Crystal	Case	Functional	Remark	Result
amorphous InGaZnO4 (cooled at 270 K/ps)	O atom (bonded to 3 In and 1 Zn; to 2 In and 2 Zn without the defect; 2.66 Å from the defect) at interstitial H (charge -1; as H on metal; nearest metals Zn at 1.7 Å, In at 1.8 Å, Zn at 2.9 Å, Ga at 3.2 Å and In at 3.4 Å)	HSE06 on r2SCAN geometries	such values missed their lab check; a learned potential made the glass; usually not the lowest form at this charge; includes a lasting rearrangement of the glass	¹⁷O QCC (C_Q) -2.79 MHz
amorphous In2O3	O atom (bonded to 3 In at 2.04 to 2.15 Å), defect-free, quenched sample 2	LAK on r2SCAN geometries	such values missed their lab check; a learned potential made the glass	¹⁷O QCC (C_Q) 4.60 MHz
amorphous In-Ga oxide (In:Ga = 1:1)	O atom (bonded to 3 Ga; 2.66 Å from the defect) at an O vacancy holding one H (charge -1; as H on metal; the missing O was bonded to 2 In and 1 Ga; nearest metals In at 1.8 Å, In at 2.1 Å, Ga at 2.1 Å, In at 3.7 Å and Ga at 3.7 Å)	LAK on r2SCAN geometries	such values missed their lab check; a learned potential made the glass; metals trap two of the electrons, and in HSE06 such forms are almost never as stable as charge +1	¹⁷O QCC (C_Q) 5.77 MHz
non-crystalline In–Ga–Zn oxide with [In]:[Ga]:[Zn] = 2:1:1	O atom (bonded to 3 In at 2.02 to 2.12 Å), quenched, defect-free, sample ID 6	LAK on r2SCAN geometries	such values missed their lab check; a learned potential made the glass	¹⁷O QCC (C_Q) 2.75 MHz
non-crystalline In–Ga–Zn oxide with [In]:[Ga]:[Zn] = 1:2:1	O atom (neighbours Ga at 1.82 Å (which has 4 O), Zn at 1.97 Å (4 O), In at 2.15 Å (6 O); 2.62 Å from the defect) at an O vacancy holding one H (charge -1; as H on metal; the missing O was bonded to 1 In, 1 Ga and 1 Zn; nearest metals In at 2.0 Å, Zn at 2.1 Å, Ga at 2.6 Å, Ga at 3.2 Å and Zn at 3.5 Å)	DFT (r2SCAN)	such values missed their lab check; a learned potential made the glass; metals trap two of the electrons, and in HSE06 such forms are almost never as stable as charge +1; includes a lasting rearrangement of the glass; the sign means little, as η is near 1	¹⁷O QCC (C_Q) 3.74 MHz; EFG tensor asymmetry 0.99
non-crystalline In–Ga–Zn oxide with [In]:[Ga]:[Zn] = 1:3:2	O atom (bonded to 3 Ga and 1 Zn; 3.08 Å from the defect) at an O vacancy holding one H (charge +1; as H on metal; the missing O was bonded to 1 Ga and 3 Zn; nearest metals Ga at 1.7 Å, Zn at 2.1 Å, Zn at 2.1 Å, Zn at 2.3 Å and Ga at 3.0 Å)	HSE06 on r2SCAN geometries	such values missed their lab check; a learned potential made the glass	¹⁷O QCC (C_Q) -3.09 MHz
amorphous In-Ga oxide (In:Ga = 2:1)	O atom (bonded to 2 In and 1 Ga; 2.79 Å from the defect) at an O vacancy holding one H (charge +1; as H on metal; the missing O was bonded to 2 In and 1 Ga; nearest metals In at 2.0 Å, In at 2.1 Å, Ga at 2.8 Å, In at 3.1 Å and Ga at 3.2 Å)	LAK on r2SCAN geometries	such values missed their lab check; a learned potential made the glass; includes a lasting rearrangement of the glass	¹⁷O QCC (C_Q) 5.44 MHz
amorphous In-Zn-O with In:Zn = 5:1	O atom (bonded to 4 In; 3.85 Å from the defect) at interstitial H (charge -1; as a hydroxyl; nearest metals In at 2.6 Å, In at 2.7 Å, In at 2.8 Å, In at 2.9 Å and In at 2.9 Å)	DFT (r2SCAN)	such values missed their lab check; a learned potential made the glass; it may ionize in a larger cell; metals trap two of the electrons, and in HSE06 such forms are almost never as stable as charge +1; includes a lasting rearrangement of the glass	¹⁷O QCC (C_Q) 2.62 MHz; EFG tensor asymmetry 0.60